TiSi2O6 in C222, orthorhombic, biaxially strained by +1.2% in the (100) plane
functional: LDA
lattice constant a: 5.059 Å
lattice constant b: 9.481 Å
lattice constant c: 5.868 Å
density: 2.360 g/cm³
mean distance to the nearest neighbour: 1.638 Å
shortest distance from O to its first shell of neighbours: 1.611 Å

1T-RhTe2 in P-3m1, trigonal, biaxially strained by +2.4% in the (0001) plane
functional: PBEsol
lattice constant a: 4.001 Å
lattice constant c: 5.163 Å
density: 8.307 g/cm³
mean distance to the nearest neighbour: 2.651 Å
shortest distance from Rh to its first shell of neighbours: 2.651 Å
longest distance from Rh to its first shell of neighbours: 2.651 Å
observed: unstrained RhTe2 (CdI2 type, high-temperature, P-3m1): a = 3.92, c = 5.41 Å; unstrained RhTe2 (P-3m1): density = 8.26 g/cm³ (X-ray density)

HfZr2O6 in Immm, orthorhombic, pressure: 4.5 GPa
functional: PBEsol
lattice constant a: 3.552 Å
lattice constant b: 5.024 Å
lattice constant c: 10.66 Å
density: 7.980 g/cm³
mean distance to the nearest neighbour: 2.168 Å
shortest distance from Zr to its first shell of neighbours: 2.179 Å

LaZr3Si4 in Pm, monoclinic, biaxially strained by -2.25% in the (001) plane
functional: r2SCAN
lattice constant a: 5.388 Å
lattice constant b: 3.731 Å
lattice constant c: 7.628 Å
density: 5.686 g/cm³
mean distance to the nearest neighbour: 2.607 Å
shortest distance from Si to its first shell of neighbours: 2.425 Å

zincblende InSb in F-43m, cubic, uniaxially strained by -0.8% along [111]
functional: PBEsol
lattice constant a: 6.515 Å
density: 5.684 g/cm³
mean distance to the nearest neighbour: 2.816 Å
shortest distance from In to its first shell of neighbours: 2.816 Å
longest distance from In to its first shell of neighbours: 2.823 Å
mean transverse strain: 0.209 %
observed: unstrained InSb (zincblende, F-43m): a = 6.465 Å, density = 5.7751 g/cm³ (300 K)

TaCr3VN5 in Cm, +3.6% uniaxial strain along [010]
functional: PBEsol
lattice constant a: 11.51 Å
lattice constant b: 2.843 Å
lattice constant c: 5.380 Å
density: 8.676 g/cm³
mean distance to the nearest neighbour: 2.003 Å
shortest distance from Ta to its first shell of neighbours: 2.078 Å

VNbSiN in R3m, rhombohedral, pressure: 1.5 GPa
functional: PBEsol
lattice constant a: 2.975 Å
lattice constant c: 19.21 Å
density: 6.294 g/cm³
mean distance to the nearest neighbour: 2.178 Å

LaGaO3 in Imma, orthorhombic, uniaxially strained by +1.5% along [001]
functional: PBE
lattice constant a: 5.530 Å
lattice constant b: 7.811 Å
lattice constant c: 5.682 Å
density: 6.946 g/cm³
mean distance to the nearest neighbour: 2.091 Å
shortest distance from La to its first shell of neighbours: 2.405 Å
observed: unstrained LaGaO3 (perovskite, Pnma): density = 7.208 g/cm³ (from unit-cell volume)

SbTaC2 in P63mc, hexagonal
functional: PBE+D3(BJ)
lattice constant a: 3.375 Å
lattice constant c: 14.34 Å
density: 7.673 g/cm³
mean distance to the nearest neighbour: 2.099 Å

Ge2TeSe, sheet, +1% uniaxial strain along a shortest lattice vector
functional: PBE
lattice constant a: 4.147 Å
lattice constant b: 4.345 Å
mean distance to the nearest neighbour: 2.625 Å
height between the outermost atoms: 2.825 Å
shortest distance from Se to its first shell of neighbours: 2.526 Å
longest distance from Se to its first shell of neighbours: 2.697 Å

cubic SrSnO3 in Pm-3m, at 10 GPa
functional: PBEsol
lattice constant a: 3.981 Å
density: 6.693 g/cm³
mean distance to the nearest neighbour: 2.155 Å
shortest distance from Sr to its first shell of neighbours: 2.815 Å
longest distance from Sr to its first shell of neighbours: 2.815 Å
change in volume: -5.382 %
observed: SrSnO3 (orthorhombic, Pnma) at ambient pressure: density = 6.56 g/cm³ (powder, X-ray density)

SnSb2Te4 in I-4m2, tetragonal, pressure: 4 GPa
functional: PBE
lattice constant a: 6.061 Å
lattice constant c: 11.97 Å
density: 6.590 g/cm³
mean distance to the nearest neighbour: 3.004 Å
mean distance from the Sb site to its 6 nearest neighbours: 3.030 Å
observed: SnSb2Te4 (trigonal, R-3m) at ambient pressure: density = 6.493 g/cm³ (calculated from lattice parameters)